Calculated properties

We ran r2SCAN on NiVO4 (space group C2/m) (uniaxially strained by +1.5% along [010]) and found that its cell length a is 11.48 Å, its b lattice parameter is 3.727 Å, its cell length c is 6.436 Å, its mass density is 4.384 g/cm3, its average nearest-neighbor distance is 1.763 Å and its minimum distance from V to its nearest neighbors is 1.625 Å.